Relaxed structures from a DFT study of an adatom of Au on free-standing monolayer WS2 (2H) under 2% biaxial tension

They can include metastable forms and reference structures, such as a clean host or a free molecule. Learned potentials proposed many of the starting structures, and made any amorphous part.

A slab (AuS72W36, charge -1), relaxed in r2SCAN+rVV10:
109
Lattice="19.4003 0 0 -9.7001 16.8011 0 0 0 19" pbc="T T F"
S 0.003 1.865 6.904
S 3.234 1.853 6.922
S 6.465 1.865 6.905
S 9.7 1.866 6.904
S 12.933 1.865 6.904
S 16.167 1.867 6.903
S -1.614 4.668 6.905
S 1.619 4.661 6.91
S 4.848 4.661 6.91
S 8.082 4.667 6.904
S 11.316 4.667 6.904
S 14.552 4.668 6.904
S -3.231 7.469 6.906
S 0 7.468 6.908
S 3.233 7.465 6.908
S 6.466 7.467 6.906
S 9.699 7.468 6.905
S 12.934 7.468 6.905
S -4.85 10.27 6.907
S -1.621 10.272 6.913
S 1.615 10.268 6.909
S 4.852 10.268 6.908
S 8.088 10.272 6.911
S 11.317 10.269 6.905
S -6.466 13.084 6.916
S -3.244 13.073 6.924
S -0.007 13.068 6.913
S 3.233 13.066 6.907
S 6.473 13.068 6.911
S 9.712 13.074 6.923
S -8.069 15.858 6.913
S -4.863 15.858 6.915
S -1.618 15.865 6.906
S 1.616 15.865 6.905
S 4.85 15.865 6.904
S 8.086 15.866 6.903
W 9.701 -0.001 8.445
W 16.167 -0.001 8.443
W -1.616 2.8 8.444
W 8.084 2.8 8.444
W 11.317 2.8 8.444
W 14.55 2.8 8.444
W -3.232 5.601 8.446
W 0.001 5.599 8.448
W 6.466 5.599 8.448
W 9.699 5.601 8.446
W 12.934 5.6 8.445
W -4.849 8.4 8.446
W -1.617 8.401 8.45
W 1.617 8.4 8.449
W 4.85 8.4 8.448
W 8.084 8.401 8.448
W 11.316 8.4 8.445
W -6.467 11.208 8.434
W 3.234 11.2 8.449
W 1.616 14 8.449
W 4.851 14 8.448
W -9.693 16.796 8.432
W -3.24 16.797 8.435
W 3.234 16.799 8.445
W 1.614 2.794 8.454
W 4.853 2.794 8.454
W 3.234 5.598 8.45
W -3.24 11.202 8.457
W -0.001 11.201 8.453
W 6.468 11.201 8.451
W 9.707 11.201 8.454
W -8.07 14.008 8.48
W -4.862 14.007 8.48
W -1.621 14.005 8.456
W 8.087 14.006 8.454
W -6.467 16.786 8.477
S -0.004 1.858 9.989
S 3.234 1.868 10.007
S 6.471 1.859 9.99
S 9.7 1.866 9.985
S 12.934 1.867 9.986
S 16.167 1.866 9.984
S -1.616 4.665 9.989
S 1.616 4.665 9.991
S 4.851 4.665 9.991
S 8.084 4.666 9.988
S 11.317 4.666 9.987
S 14.55 4.666 9.987
S -3.234 7.467 9.99
S 0 7.466 9.99
S 3.234 7.467 9.99
S 6.467 7.467 9.989
S 9.701 7.467 9.989
S 12.934 7.466 9.986
S -4.86 10.268 9.992
S -1.619 10.267 9.994
S 1.618 10.267 9.991
S 4.85 10.267 9.99
S 8.086 10.267 9.991
S 11.325 10.268 9.991
S -6.467 13.085 10.04
S -3.232 13.067 10.01
S -0.001 13.069 9.993
S 3.234 13.067 9.989
S 6.468 13.069 9.991
S 9.698 13.066 10.007
S -8.069 15.86 10.036
S -4.864 15.861 10.035
S -1.62 15.875 9.991
S 1.617 15.868 9.989
S 4.852 15.868 9.988
S 8.088 15.875 9.989
Au -6.479 14.924 12.097

A slab (AuS72W36, charge -1), relaxed in HSE06:
109
Lattice="19.3326 0 0 -9.6663 16.7425 0 0 0 19" pbc="T T F"
S 0.002 1.858 6.84
S 6.442 1.858 6.841
S 9.666 1.86 6.841
S 12.888 1.859 6.841
S 16.111 1.86 6.84
S 1.613 4.646 6.848
S 4.831 4.647 6.848
S -1.609 4.651 6.842
S 8.053 4.651 6.842
S 11.276 4.651 6.84
S 14.501 4.651 6.84
S -3.22 7.442 6.841
S 0.001 7.442 6.846
S 3.222 7.44 6.848
S 6.443 7.442 6.846
S 9.664 7.442 6.841
S 12.888 7.441 6.839
S -4.834 10.234 6.839
S -1.614 10.235 6.847
S 1.611 10.232 6.848
S 4.834 10.232 6.848
S 8.058 10.235 6.847
S 11.278 10.234 6.839
S -6.444 13.04 6.846
S -0.004 13.023 6.847
S 3.222 13.021 6.846
S 6.449 13.023 6.847
S -8.04 15.803 6.846
S -4.848 15.804 6.847
S -1.614 15.812 6.84
S 1.611 15.81 6.842
S 4.834 15.81 6.842
S 8.058 15.812 6.84
S 3.222 1.849 6.855
S -3.232 13.028 6.854
S 9.676 13.028 6.855
W 9.666 0 8.377
W 12.889 -0.001 8.378
W 16.111 0 8.376
W -1.611 2.79 8.376
W 1.608 2.785 8.384
W 4.836 2.785 8.384
W 8.055 2.79 8.377
W 11.277 2.79 8.377
W 14.499 2.79 8.377
W -3.221 5.581 8.378
W 0.001 5.58 8.381
W 3.222 5.579 8.384
W 6.444 5.58 8.381
W 9.665 5.581 8.378
W 12.888 5.581 8.376
W -4.833 8.372 8.375
W -1.611 8.372 8.381
W 1.611 8.371 8.384
W 4.833 8.371 8.384
W 8.056 8.372 8.381
W 11.278 8.372 8.375
W -6.444 11.174 8.363
W -3.229 11.162 8.383
W -0.001 11.162 8.384
W 3.222 11.162 8.384
W 6.446 11.163 8.384
W 9.673 11.161 8.383
W -8.042 13.959 8.404
W -4.846 13.959 8.404
W -1.614 13.957 8.383
W 1.61 13.952 8.381
W 4.834 13.952 8.381
W 8.059 13.958 8.383
W -9.655 16.736 8.365
W -6.445 16.729 8.404
W -3.232 16.736 8.366
S -0.002 1.85 9.916
S 3.222 1.863 9.929
S 6.446 1.851 9.917
S 9.666 1.86 9.912
S 12.889 1.861 9.914
S 16.111 1.86 9.912
S -1.611 4.649 9.916
S 1.61 4.647 9.919
S 4.834 4.647 9.919
S 8.056 4.649 9.916
S 11.278 4.651 9.913
S 14.499 4.651 9.913
S -3.224 7.442 9.915
S -0.001 7.44 9.918
S 3.222 7.44 9.921
S 6.446 7.441 9.919
S 9.669 7.442 9.916
S 12.889 7.442 9.911
S -4.843 10.235 9.915
S -1.615 10.232 9.918
S 1.61 10.232 9.921
S 4.834 10.232 9.921
S 8.06 10.232 9.918
S 11.287 10.235 9.915
S -3.22 13.02 9.928
S -0.003 13.025 9.919
S 3.222 13.023 9.919
S 6.447 13.025 9.919
S 9.665 13.021 9.928
S -1.618 15.819 9.916
S 1.609 15.813 9.916
S 4.835 15.814 9.916
S 8.063 15.819 9.916
S -6.444 13.046 9.959
S -8.035 15.801 9.959
S -4.852 15.801 9.957
Au -6.463 14.866 12.161

A slab (AuS72W36, charge +1), relaxed in HSE06:
109
Lattice="19.3326 0 0 -9.6663 16.7425 0 0 0 19" pbc="T T F"
S -0.006 1.869 6.868
S 3.228 1.868 6.868
S 6.447 1.862 6.871
S 9.667 1.862 6.867
S 12.887 1.862 6.867
S 16.108 1.862 6.871
S -1.613 4.654 6.868
S 1.611 4.652 6.87
S 4.836 4.654 6.868
S 8.057 4.651 6.867
S 11.277 4.651 6.867
S 14.498 4.651 6.867
S -3.222 7.441 6.867
S 0 7.442 6.866
S 3.223 7.442 6.866
S 6.445 7.441 6.867
S 9.667 7.439 6.867
S 12.888 7.439 6.867
S -4.831 10.227 6.868
S -1.61 10.231 6.866
S 1.611 10.231 6.866
S 4.833 10.231 6.866
S 8.054 10.228 6.868
S 11.277 10.229 6.871
S -6.44 13.013 6.869
S -3.22 13.021 6.87
S 0.001 13.021 6.866
S 3.221 13.021 6.866
S 6.443 13.021 6.87
S 9.663 13.013 6.869
S -8.055 15.812 6.894
S -4.823 15.813 6.868
S -1.606 15.813 6.868
S 1.611 15.813 6.866
S 4.829 15.813 6.868
S 8.045 15.813 6.868
W 3.251 0.016 8.41
W 6.453 -0.001 8.408
W 9.669 0.001 8.405
W 12.886 0.001 8.405
W 16.102 -0.001 8.408
W 19.304 0.017 8.409
W -1.614 2.798 8.408
W 1.611 2.793 8.408
W 4.836 2.798 8.409
W 8.058 2.792 8.406
W 11.277 2.791 8.405
W 14.497 2.792 8.406
W -3.225 5.582 8.405
W -0.001 5.584 8.405
W 3.224 5.584 8.405
W 6.447 5.582 8.405
W 9.667 5.58 8.405
W 12.888 5.58 8.405
W -4.833 8.368 8.405
W -1.611 8.371 8.404
W 1.611 8.372 8.404
W 4.833 8.371 8.404
W 8.055 8.368 8.405
W 11.277 8.368 8.406
W -6.439 11.155 8.409
W -3.22 11.159 8.405
W 0.001 11.161 8.404
W 3.222 11.161 8.404
W 6.442 11.159 8.405
W 9.661 11.155 8.409
W 11.278 13.919 8.411
W -4.83 13.951 8.408
W -1.607 13.952 8.405
W 1.611 13.952 8.404
W 4.83 13.952 8.405
W 8.053 13.951 8.408
S -0.007 1.874 9.945
S 3.229 1.874 9.945
S 6.45 1.863 9.944
S 9.669 1.861 9.944
S 12.886 1.861 9.943
S 16.105 1.864 9.943
S -1.614 4.659 9.944
S 1.611 4.657 9.943
S 4.836 4.659 9.944
S 8.057 4.652 9.944
S 11.277 4.651 9.943
S 14.498 4.652 9.944
S -3.222 7.441 9.943
S 0 7.443 9.943
S 3.222 7.443 9.943
S 6.444 7.441 9.943
S 9.666 7.438 9.944
S 12.889 7.438 9.944
S -4.827 10.224 9.944
S -1.609 10.23 9.942
S 1.611 10.231 9.942
S 4.831 10.23 9.943
S 8.05 10.225 9.944
S 11.278 10.224 9.944
S -6.434 13.008 9.945
S -3.216 13.019 9.943
S 0.002 13.021 9.942
S 3.22 13.021 9.942
S 6.439 13.019 9.943
S 9.657 13.008 9.945
S -8.055 15.813 9.875
S -4.816 15.811 9.945
S -1.602 15.811 9.944
S 1.611 15.812 9.943
S 4.825 15.811 9.944
S 8.039 15.812 9.945
Au -8.057 15.826 12.134

A slab (AuS72W36, net moment 1 μB), relaxed in HSE06:
109
Lattice="19.3326 0 0 -9.6663 16.7425 0 0 0 19" pbc="T T F"
S 0 1.877 6.768
S 3.222 1.875 6.769
S 6.444 1.877 6.768
S 9.666 1.877 6.767
S 12.888 1.877 6.767
S 16.11 1.877 6.767
S -1.611 4.667 6.768
S 1.611 4.667 6.768
S 4.833 4.667 6.768
S 8.055 4.667 6.768
S 11.277 4.667 6.768
S 14.499 4.667 6.768
S -3.222 7.457 6.768
S 0 7.458 6.768
S 3.222 7.458 6.768
S 6.444 7.458 6.768
S 9.666 7.457 6.768
S 12.888 7.457 6.769
S -4.834 10.247 6.77
S -1.612 10.249 6.769
S 1.611 10.248 6.768
S 4.833 10.248 6.768
S 8.056 10.249 6.769
S 11.278 10.247 6.77
S -6.444 13.038 6.773
S -3.222 13.039 6.769
S 0 13.038 6.768
S 3.222 13.038 6.768
S 6.444 13.038 6.768
S 9.666 13.039 6.77
S -8.056 15.829 6.769
S -4.832 15.829 6.769
S -1.611 15.829 6.768
S 1.611 15.829 6.767
S 4.833 15.829 6.767
S 8.055 15.829 6.769
W -0.001 0.018 8.305
W 3.222 0.016 8.307
W 6.445 0.018 8.305
W 9.667 0.017 8.305
W 12.888 0.016 8.305
W 16.11 0.017 8.305
W -1.611 2.807 8.305
W 1.611 2.807 8.305
W 4.833 2.807 8.305
W 8.056 2.807 8.305
W 11.277 2.807 8.305
W 14.499 2.807 8.305
W -3.222 5.597 8.305
W 0 5.597 8.305
W 3.222 5.597 8.305
W 6.444 5.597 8.305
W 9.666 5.597 8.305
W 12.888 5.596 8.305
W -4.832 8.386 8.306
W -1.611 8.387 8.306
W 1.611 8.388 8.305
W 4.833 8.388 8.305
W 8.055 8.387 8.306
W 11.277 8.386 8.306
W -6.444 11.173 8.308
W -3.223 11.179 8.307
W 0 11.178 8.305
W 3.222 11.178 8.305
W 6.444 11.178 8.306
W 9.667 11.179 8.308
W -8.059 13.971 8.308
W -4.829 13.971 8.308
W -1.609 13.969 8.306
W 1.611 13.969 8.305
W 4.833 13.969 8.305
W 8.053 13.969 8.306
S -0.001 1.878 9.843
S 3.222 1.877 9.843
S 6.445 1.878 9.843
S 9.667 1.877 9.842
S 12.888 1.877 9.842
S 16.11 1.877 9.842
S -1.611 4.667 9.842
S 1.611 4.667 9.842
S 4.833 4.667 9.842
S 8.055 4.667 9.842
S 11.277 4.666 9.842
S 14.499 4.666 9.842
S -3.221 7.456 9.843
S 0 7.457 9.842
S 3.222 7.457 9.842
S 6.444 7.457 9.842
S 9.665 7.456 9.843
S 12.888 7.455 9.843
S -4.831 10.244 9.846
S -1.611 10.248 9.843
S 1.611 10.248 9.842
S 4.833 10.248 9.842
S 8.055 10.248 9.843
S 11.275 10.244 9.846
S -6.444 13.04 9.833
S -3.218 13.039 9.846
S 0.002 13.038 9.843
S 3.222 13.038 9.842
S 6.443 13.038 9.843
S 9.662 13.039 9.846
S -8.058 15.832 9.845
S -4.831 15.832 9.845
S -1.61 15.83 9.843
S 1.611 15.829 9.842
S 4.833 15.829 9.842
S 8.054 15.83 9.843
Au -6.447 13.081 12.233

A slab (AuS72W36, net moment 1 μB), relaxed in HSE06:
109
Lattice="19.3326 0 0 -9.6663 16.7425 0 0 0 19" pbc="T T F"
S -0.001 1.86 6.768
S 3.223 1.86 6.768
S 6.445 1.861 6.767
S 9.667 1.86 6.766
S 12.888 1.86 6.766
S 16.11 1.86 6.767
S 1.611 4.649 6.768
S -1.611 4.651 6.766
S 4.833 4.651 6.766
S 8.055 4.651 6.766
S 11.277 4.651 6.766
S 14.499 4.651 6.766
S -3.222 7.441 6.766
S 0 7.441 6.766
S 3.222 7.441 6.766
S 6.444 7.441 6.766
S 9.666 7.441 6.766
S 12.889 7.441 6.766
S -4.833 10.231 6.766
S -1.611 10.232 6.766
S 1.611 10.231 6.766
S 4.833 10.232 6.766
S 8.055 10.231 6.766
S 11.277 10.231 6.767
S -6.445 13.021 6.768
S -3.223 13.023 6.768
S 0 13.022 6.766
S 3.222 13.022 6.766
S 6.446 13.023 6.768
S 9.667 13.021 6.768
S -8.055 15.812 6.772
S -4.833 15.813 6.768
S -1.61 15.812 6.766
S 1.611 15.812 6.766
S 4.833 15.812 6.766
S 8.055 15.813 6.768
W 3.226 0.002 8.307
W 6.446 0 8.304
W 9.667 0 8.303
W 12.888 0 8.303
W 16.109 0 8.304
W 19.329 0.002 8.307
W -1.612 2.792 8.304
W 1.611 2.79 8.306
W 4.835 2.792 8.304
W 8.056 2.791 8.303
W 11.277 2.79 8.303
W 14.499 2.791 8.303
W -3.222 5.581 8.303
W 0 5.581 8.304
W 3.222 5.581 8.304
W 6.445 5.581 8.303
W 9.666 5.581 8.303
W 12.888 5.581 8.303
W -4.833 8.371 8.303
W -1.611 8.371 8.303
W 1.611 8.371 8.303
W 4.833 8.371 8.303
W 8.055 8.371 8.303
W 11.277 8.37 8.303
W -6.443 11.159 8.304
W -3.222 11.161 8.304
W 0 11.162 8.303
W 3.222 11.162 8.303
W 6.444 11.161 8.304
W 9.666 11.159 8.304
W 11.277 13.947 8.307
W -4.834 13.952 8.306
W -1.611 13.952 8.304
W 1.611 13.952 8.303
W 4.833 13.952 8.304
W 8.056 13.953 8.306
S -0.002 1.864 9.844
S 3.225 1.864 9.844
S 6.446 1.861 9.841
S 9.667 1.86 9.84
S 12.888 1.86 9.84
S 16.109 1.861 9.841
S -1.612 4.652 9.841
S 1.611 4.651 9.841
S 4.834 4.652 9.841
S 8.056 4.651 9.84
S 11.277 4.651 9.84
S 14.499 4.651 9.84
S -3.222 7.441 9.84
S 0 7.441 9.841
S 3.222 7.441 9.841
S 6.444 7.441 9.84
S 9.666 7.44 9.84
S 12.889 7.44 9.84
S -4.832 10.23 9.841
S -1.611 10.231 9.841
S 1.611 10.231 9.84
S 4.833 10.231 9.841
S 8.054 10.23 9.841
S 11.277 10.229 9.841
S -6.442 13.018 9.844
S -3.221 13.021 9.841
S 0 13.022 9.84
S 3.222 13.022 9.841
S 6.444 13.022 9.841
S 9.664 13.018 9.844
S -8.055 15.813 9.833
S -4.829 15.812 9.844
S -1.609 15.812 9.841
S 1.611 15.812 9.84
S 4.832 15.812 9.841
S 8.051 15.813 9.844
Au -8.072 15.839 12.234

A slab (AuS72W36, charge -1, net moment 2 μB), relaxed in HSE06:
109
Lattice="19.3326 0 0 -9.6663 16.7425 0 0 0 19" pbc="T T F"
S -0.001 1.861 6.772
S 3.223 1.86 6.772
S 6.445 1.859 6.77
S 9.667 1.861 6.768
S 12.888 1.86 6.768
S 16.111 1.86 6.77
S 1.612 4.648 6.771
S 11.279 4.65 6.767
S -1.612 4.651 6.769
S 4.834 4.652 6.769
S 8.055 4.65 6.767
S 14.5 4.652 6.768
S -3.221 7.441 6.768
S 0 7.442 6.768
S 3.221 7.44 6.768
S 6.444 7.44 6.767
S 9.667 7.441 6.767
S 12.888 7.441 6.767
S -4.833 10.232 6.769
S -1.612 10.232 6.768
S 1.611 10.231 6.768
S 4.833 10.232 6.768
S 8.054 10.231 6.768
S 11.278 10.231 6.77
S -6.446 13.021 6.771
S -3.223 13.023 6.771
S 0 13.023 6.769
S 3.222 13.022 6.768
S 6.446 13.022 6.77
S 9.667 13.021 6.771
S -8.054 15.811 6.781
S -4.832 15.814 6.772
S -1.611 15.812 6.769
S 1.612 15.811 6.768
S 4.833 15.813 6.769
S 8.054 15.813 6.772
W 3.23 0.004 8.309
W 6.447 -0.001 8.304
W 9.667 0 8.302
W 12.888 0 8.302
W 16.108 0 8.305
W 19.326 0.004 8.309
W -1.612 2.793 8.305
W 1.612 2.789 8.306
W 4.835 2.792 8.304
W 8.057 2.791 8.302
W 11.278 2.79 8.302
W 14.499 2.791 8.302
W -3.222 5.582 8.302
W 0 5.581 8.303
W 3.223 5.581 8.303
W 6.445 5.581 8.302
W 9.667 5.58 8.301
W 12.889 5.581 8.301
W -4.833 8.371 8.302
W -1.611 8.372 8.302
W 1.611 8.371 8.302
W 4.833 8.371 8.302
W 8.055 8.37 8.301
W 11.277 8.37 8.302
W -6.443 11.16 8.304
W -3.222 11.161 8.303
W 0 11.162 8.302
W 3.222 11.161 8.302
W 6.444 11.161 8.303
W 9.665 11.159 8.304
W 11.277 13.943 8.309
W -4.835 13.952 8.307
W -1.611 13.952 8.304
W 1.611 13.952 8.302
W 4.833 13.952 8.303
W 8.056 13.952 8.306
S -0.002 1.866 9.842
S 3.225 1.865 9.842
S 6.447 1.861 9.838
S 9.668 1.861 9.836
S 12.888 1.861 9.836
S 16.109 1.861 9.838
S -1.613 4.653 9.838
S 1.612 4.652 9.838
S 4.835 4.654 9.837
S 8.056 4.651 9.836
S 11.278 4.65 9.835
S 14.499 4.652 9.836
S -3.221 7.441 9.836
S 0 7.443 9.836
S 3.221 7.441 9.836
S 6.445 7.44 9.836
S 9.667 7.441 9.836
S 12.888 7.44 9.836
S -4.832 10.23 9.838
S -1.611 10.232 9.837
S 1.611 10.231 9.836
S 4.833 10.232 9.836
S 8.053 10.229 9.837
S 11.278 10.228 9.837
S -6.442 13.016 9.842
S -3.221 13.021 9.838
S 0.001 13.022 9.837
S 3.221 13.021 9.837
S 6.443 13.02 9.838
S 9.663 13.017 9.842
S -8.054 15.811 9.827
S -4.827 15.813 9.842
S -1.609 15.812 9.838
S 1.612 15.811 9.837
S 4.831 15.813 9.838
S 8.049 15.812 9.842
Au -8.052 15.822 12.233

A slab (AuS72W36, charge +1), relaxed in rev-vdW-DF2:
109
Lattice="19.4202 0 0 -9.7101 16.8184 0 0 0 19" pbc="T T F"
S -0.005 1.879 6.858
S 3.242 1.879 6.858
S 6.476 1.87 6.862
S 9.711 1.87 6.857
S 12.946 1.87 6.857
S 16.181 1.87 6.862
S -1.621 4.675 6.86
S 1.618 4.674 6.861
S 4.858 4.675 6.859
S 8.094 4.672 6.857
S 11.329 4.672 6.857
S 14.563 4.672 6.857
S -3.237 7.474 6.857
S 0 7.476 6.856
S 3.237 7.476 6.856
S 6.474 7.474 6.857
S 9.711 7.473 6.857
S 12.946 7.473 6.857
S -4.853 10.274 6.859
S -1.618 10.277 6.856
S 1.618 10.278 6.856
S 4.855 10.277 6.856
S 8.09 10.274 6.859
S 11.329 10.275 6.862
S -6.467 13.071 6.857
S -3.235 13.08 6.861
S 0.001 13.081 6.856
S 3.236 13.081 6.856
S 6.472 13.08 6.861
S 9.704 13.071 6.857
S -8.092 15.884 6.872
S -4.844 15.884 6.857
S -1.614 15.884 6.859
S 1.619 15.885 6.857
S 4.851 15.884 6.859
S 8.081 15.884 6.858
W 3.264 0.016 8.413
W 6.481 -0.001 8.416
W 9.713 0.002 8.412
W 12.944 0.002 8.412
W 16.176 -0.001 8.416
W 19.394 0.016 8.413
W -1.621 2.81 8.416
W 1.618 2.806 8.416
W 4.858 2.81 8.416
W 8.095 2.805 8.413
W 11.329 2.804 8.412
W 14.562 2.805 8.413
W -0.002 5.609 8.413
W 3.238 5.609 8.413
W 6.477 5.608 8.412
W 9.711 5.606 8.412
W 12.946 5.606 8.412
W 16.18 5.608 8.412
W -1.619 8.409 8.411
W 1.618 8.41 8.41
W 4.855 8.409 8.411
W 8.092 8.406 8.412
W 11.329 8.406 8.413
W 14.565 8.406 8.412
W -6.468 11.206 8.415
W -3.235 11.209 8.412
W 0 11.212 8.41
W 3.236 11.212 8.41
W 6.472 11.209 8.412
W 9.705 11.206 8.415
W -4.853 14.014 8.415
W -1.615 14.015 8.413
W 1.618 14.016 8.411
W 4.852 14.015 8.413
W 8.09 14.014 8.415
W 11.329 13.984 8.413
S -8.091 15.884 9.877
S -0.006 1.881 9.967
S 3.243 1.88 9.967
S 6.479 1.872 9.967
S 9.713 1.87 9.967
S 12.944 1.87 9.967
S 16.178 1.872 9.967
S -1.621 4.68 9.967
S 1.618 4.679 9.967
S 4.858 4.68 9.967
S 8.094 4.673 9.967
S 11.329 4.672 9.966
S 14.563 4.673 9.967
S -3.237 7.475 9.966
S 0 7.478 9.966
S 3.237 7.478 9.966
S 6.473 7.475 9.966
S 9.71 7.472 9.967
S 12.947 7.472 9.967
S -4.849 10.271 9.967
S -1.616 10.276 9.966
S 1.618 10.278 9.964
S 4.853 10.277 9.966
S 8.086 10.271 9.967
S 11.329 10.272 9.967
S -6.466 13.069 9.967
S -3.231 13.078 9.967
S 0.003 13.079 9.966
S 3.234 13.079 9.966
S 6.468 13.078 9.967
S 9.704 13.069 9.966
S -4.841 15.884 9.966
S -1.609 15.883 9.967
S 1.618 15.884 9.966
S 4.846 15.882 9.967
S 8.079 15.884 9.967
Au -8.082 15.887 12.144

A slab (AuS72W36, net moment 1 μB), relaxed in rev-vdW-DF2:
109
Lattice="19.4202 0 0 -9.7101 16.8184 0 0 0 19" pbc="T T F"
S -0.002 1.871 6.781
S 3.239 1.871 6.781
S 6.475 1.87 6.783
S 9.711 1.869 6.783
S 12.947 1.869 6.783
S 16.183 1.87 6.783
S -1.619 4.673 6.783
S 1.619 4.671 6.784
S 4.856 4.673 6.782
S 8.092 4.672 6.783
S 11.329 4.672 6.783
S 14.565 4.672 6.783
S -3.236 7.475 6.783
S 0 7.475 6.783
S 3.237 7.475 6.783
S 6.473 7.475 6.783
S 9.71 7.475 6.783
S 12.947 7.475 6.783
S -4.854 10.277 6.783
S -1.618 10.278 6.783
S 1.619 10.278 6.783
S 4.855 10.278 6.783
S 8.091 10.277 6.782
S 11.329 10.277 6.783
S -6.472 13.079 6.781
S -3.237 13.082 6.784
S 0 13.081 6.783
S 3.237 13.081 6.783
S 6.474 13.082 6.784
S 9.71 13.079 6.781
S -8.091 15.884 6.777
S -4.852 15.885 6.781
S -1.617 15.884 6.783
S 1.619 15.884 6.783
S 4.854 15.884 6.783
S 8.089 15.885 6.781
W 3.241 0.003 8.332
W 6.476 0.001 8.336
W 9.711 0 8.337
W 12.947 0 8.337
W 16.182 0.001 8.336
W 19.416 0.003 8.332
W -1.619 2.805 8.336
W 1.619 2.802 8.337
W 4.857 2.805 8.336
W 8.093 2.804 8.336
W 11.329 2.803 8.336
W 14.565 2.804 8.336
W -3.237 5.607 8.336
W 0 5.606 8.337
W 3.237 5.606 8.337
W 6.474 5.607 8.336
W 9.71 5.606 8.336
W 12.947 5.606 8.336
W -4.855 8.409 8.337
W -1.618 8.409 8.337
W 1.619 8.409 8.337
W 4.855 8.409 8.337
W 8.092 8.409 8.336
W 11.329 8.409 8.336
W -6.472 11.21 8.336
W -3.237 11.212 8.337
W 0 11.213 8.337
W 3.237 11.213 8.337
W 6.474 11.212 8.337
W 9.71 11.21 8.335
W -4.856 14.016 8.337
W -1.618 14.016 8.337
W 1.619 14.015 8.337
W 4.855 14.016 8.337
W 8.093 14.016 8.337
W 11.329 14.011 8.332
S -0.002 1.87 9.891
S 3.239 1.87 9.891
S 6.475 1.87 9.89
S 9.711 1.869 9.89
S 12.947 1.869 9.89
S 16.183 1.869 9.89
S -1.619 4.673 9.891
S 1.619 4.671 9.89
S 4.856 4.673 9.89
S 8.092 4.672 9.89
S 11.329 4.672 9.89
S 14.565 4.672 9.89
S -3.236 7.475 9.89
S 0 7.475 9.891
S 3.237 7.475 9.89
S 6.474 7.475 9.89
S 9.71 7.475 9.89
S 12.947 7.475 9.89
S -4.854 10.277 9.891
S -1.618 10.278 9.891
S 1.619 10.278 9.891
S 4.856 10.278 9.89
S 8.092 10.277 9.89
S 11.329 10.277 9.89
S -6.473 13.079 9.891
S -3.237 13.082 9.89
S 0 13.081 9.891
S 3.237 13.081 9.891
S 6.475 13.082 9.89
S 9.71 13.079 9.891
S -8.092 15.884 9.864
S -4.853 15.885 9.891
S -1.617 15.884 9.891
S 1.619 15.884 9.891
S 4.854 15.884 9.891
S 8.09 15.886 9.891
Au -8.118 15.877 12.223

A slab (AuS72W36, charge -1), relaxed in rev-vdW-DF2:
109
Lattice="19.4202 0 0 -9.7101 16.8184 0 0 0 19" pbc="T T F"
S 9.709 1.868 6.85
S 12.947 1.867 6.849
S 11.327 4.672 6.849
S 14.567 4.672 6.849
S 12.947 7.476 6.849
S -4.855 10.281 6.85
S 11.328 10.281 6.85
S 0.003 1.867 6.852
S 3.236 1.855 6.868
S 6.47 1.867 6.851
S 16.185 1.868 6.85
S -1.615 4.673 6.852
S 1.621 4.666 6.859
S 4.852 4.666 6.859
S 8.088 4.673 6.851
S -3.234 7.476 6.851
S 0.001 7.475 6.856
S 3.237 7.473 6.858
S 6.472 7.475 6.856
S 9.707 7.476 6.851
S -1.622 10.282 6.858
S 1.617 10.278 6.857
S 4.856 10.278 6.858
S 8.095 10.282 6.858
S -6.474 13.097 6.857
S -3.249 13.088 6.866
S -0.006 13.081 6.858
S 3.237 13.079 6.855
S 6.479 13.081 6.858
S 9.722 13.088 6.867
S -8.078 15.876 6.859
S -4.87 15.876 6.859
S -1.621 15.882 6.851
S 1.618 15.881 6.851
S 4.855 15.881 6.851
S 8.094 15.882 6.851
W 9.71 -0.001 8.402
W 16.183 -0.001 8.403
W -1.618 2.803 8.403
W 1.616 2.797 8.413
W 4.857 2.797 8.413
W 8.091 2.803 8.402
W 11.328 2.803 8.401
W 14.565 2.803 8.402
W -3.235 5.607 8.404
W 0.001 5.605 8.408
W 3.236 5.604 8.412
W 6.472 5.605 8.408
W 9.708 5.607 8.404
W 12.947 5.606 8.401
W -4.854 8.409 8.401
W -1.619 8.41 8.407
W 1.618 8.409 8.41
W 4.855 8.409 8.41
W 8.091 8.41 8.407
W 11.327 8.409 8.401
W -6.474 11.222 8.391
W -3.243 11.213 8.411
W -0.001 11.213 8.41
W 3.236 11.212 8.41
W 6.474 11.213 8.411
W 9.716 11.213 8.412
W -8.079 14.022 8.434
W -4.869 14.022 8.434
W -1.623 14.02 8.412
W 1.617 14.014 8.407
W 4.856 14.014 8.408
W 8.096 14.02 8.412
W -9.702 16.813 8.392
W -6.474 16.803 8.435
W -3.245 16.814 8.392
W 3.236 16.816 8.404
S -0.003 1.86 9.961
S 3.237 1.868 9.978
S 6.476 1.859 9.96
S 9.71 1.868 9.954
S 12.946 1.869 9.955
S 16.184 1.868 9.954
S -1.619 4.67 9.959
S 1.617 4.668 9.963
S 4.856 4.668 9.963
S 8.092 4.67 9.959
S 11.329 4.671 9.955
S 14.564 4.671 9.955
S -3.239 7.475 9.958
S -0.001 7.474 9.961
S 3.236 7.474 9.964
S 6.474 7.474 9.962
S 9.712 7.475 9.958
S 12.947 7.475 9.953
S -4.864 10.28 9.958
S -1.622 10.279 9.962
S 1.618 10.278 9.963
S 4.855 10.278 9.964
S 8.095 10.278 9.962
S 11.338 10.28 9.959
S -6.474 13.098 10.004
S -3.237 13.08 9.976
S -0.003 13.083 9.962
S 3.236 13.082 9.961
S 6.476 13.083 9.963
S 9.71 13.08 9.976
S -8.076 15.874 10.005
S -4.871 15.874 10.004
S -1.625 15.89 9.959
S 1.617 15.885 9.959
S 4.856 15.885 9.959
S 8.098 15.891 9.96
Au -6.467 14.971 12.151
